Cl<sub>3</sub>CoK, (10-10) slab, thickness ≈ 12 Å, indices referred to the ordered cell, Na substituted for the outermost K by DFT-r2SCAN => magnetic moment 0.6 μB per atom
InNi<sub>3</sub> (I4/mmm, no. 139), (100) face, 3.8 Å thin film by PBEsol+SOC => magnetic moment 0.3 μB per atom
Co<sub>4</sub>RhTi<sub>5</sub> (P4/mmm, no. 123) by DFT-PBEsol (remark: doubtful) => magnetic moment 0.3 μB per atom
cubic perovskite O<sub>3</sub>RbU by DFT-HSE06 => magnetic moment 0.2 μB per atom
CaMnRuSi2 (I-4m2), (100) surface, 4.0 Å film by DFT-PBEsol => magnetic moment 0.7 μB per atom
Cs<sub>2</sub>F<sub>4</sub>V (I4/mmm, no. 139), (100) face, 6.3 Å thin film by DFT-HSE06 (remark: not the ground state) => magnetic moment 0.4 μB per atom
MnAuCuAl (F-43m) by DFT-r2SCAN => magnetic moment 0.9 μB per atom
CrHf<sub>2</sub>N<sub>3</sub> (Immm, no. 71), (001) face, 9.2 Å thin film by PBEsol+SOC => magnetic moment 0.5 μB per atom
FePdPt<sub>4</sub> (P4/mmm, no. 123), (110) face, 3.9 Å thin film by DFT-r2SCAN => magnetic moment 1.0 μB per atom
Co<sub>2</sub>GeMn<sub>2</sub>Si (Pmn2<sub>1</sub>, no. 31) by DFT-r2SCAN => magnetic moment 1.3 μB per atom
Al<sub>2</sub>Co<sub>3</sub>Cu (P4/mmm, no. 123) by PBEsol+SOC => magnetic moment 0.1 μB per atom
AlCrSe<sub>3</sub> (Cmc2<sub>1</sub>, no. 36), 2D sheet, 2L by DFT-r2SCAN => magnetic moment 0.6 μB per atom
MgFe6Ge4 (R-3m), (0001) surface, 13.0 Å film by DFT-r2SCAN => magnetic moment 1.4 μB per atom
Mn<sub>2</sub>O<sub>7</sub>Ta<sub>2</sub> (C2/m, no. 12) by DFT-PBEsol (remark: not the ground state) => magnetic moment 0.9 μB per atom
RuNi (P3m1), (11-20) surface, 5.3 Å film by DFT-HSE06 => magnetic moment 1.2 μB per atom
Li3SbNi2O6 (C2/m) by r2SCAN+SOC => magnetic moment 0.3 μB per atom
Co<sub>5</sub>Ta (Cmmm, no. 65) by DFT-HSE06 => magnetic moment 1.2 μB per atom
Ag<sub>2</sub>Co<sub>3</sub>Cu<sub>2</sub> (I4mm, no. 107) by DFT-r2SCAN => magnetic moment 0.8 μB per atom
hexagonal N<sub>3</sub>U<sub>2</sub> by DFT-PBEsol => magnetic moment 0.6 μB per atom
Ag<sub>3</sub>Co<sub>5</sub>Ni<sub>4</sub> (Cm, no. 8) by DFT-r2SCAN (remark: doubtful: it relaxed to a cell whose proportions differ from the given one's by over 8%) => magnetic moment 1.0 μB per atom
B<sub>2</sub>FeMn<sub>2</sub> (P4/mbm, no. 127), (101) face, 7.7 Å thin film by DFT-HSE06 => magnetic moment 1.6 μB per atom
La<sub>2</sub>O<sub>6</sub>ScTi (P2<sub>1</sub>/c, no. 14) by DFT-HSE06 => magnetic moment 0.1 μB per atom
FePd2O6 (P-31m), sheet, 1 layer by LDA+U => magnetic moment 0.2 μB per atom
Al<sub>3</sub>NiTi<sub>2</sub> (P6<sub>3</sub>/mmc, no. 194) by HSE12s => magnetic moment 0.5 μB per atom
CrN<sub>5</sub>Ti<sub>2</sub>Zr<sub>2</sub> (I4mm, no. 107), (110) face, 6.6 Å thin film by DFT-r2SCAN (remark: not the ground state) => magnetic moment 0.3 μB per atom
CoCu<sub>3</sub> (C2/m, no. 12), (010) face, 6.1 Å thin film by HISS => magnetic moment 0.5 μB per atom
NiO<sub>6</sub>V<sub>2</sub> (C2/c, no. 15), (001) face, 10.6 Å thin film by DFT-PBEsol => magnetic moment 0.2 μB per atom
BrCrSe (Pmmn, no. 59) by rVV10 => magnetic moment 1.0 μB per atom
Cl<sub>6</sub>CrLa (Fm-3m, no. 225) by PBEsol+U => magnetic moment 0.4 μB per atom
Co<sub>4</sub>Fe, (0001) slab, roughly 8 Å in thickness, a {111} face of the cubic parent, outermost cobalt substituted with platinum by vdW-DF2 => magnetic moment 1.6 μB per atom
FePtCu2 (P4mm), (110) surface, 9.5 Å film by DFT-r2SCAN => magnetic moment 0.9 μB per atom
HfIrCoIn (F-43m) by DFT-r2SCAN => magnetic moment 0.3 μB per atom